Calculated properties

1. bare ruthenium(0001) versus amorphous HfO2, OH coverage 6.7 nm⁻², initial uptake of bis(ethylcyclopentadienyl)ruthenium after the inhibitor butylphosphonic acid (100 Pa; a full layer wherever it stays), at 10 Pa precursor: transition-state theory on r2SCAN+rVV10 (no better than guessing on published processes) (remark: this method missed its lab check on sticking probabilities; first steps on ideal surfaces, not a film's selectivity; one patch of a glass that a learned potential made; this approach missed its lab check on selectivity; uptake on HfO2 is rough; uptake on Ru(0001) may be too low) log10 of the Ru(0001)/HfO2 uptake rate ratio at 150 °C -55.0, log10 of the Ru(0001)/HfO2 uptake rate ratio at 250 °C -44.4